formula & symmetry & case & method & substitution energy [eV] \\
\hline
NaCsPH & P3m1, No. 156 & calcium at the sodium position, 1 out of 9 & GGA-PBEsol & -0.05 \\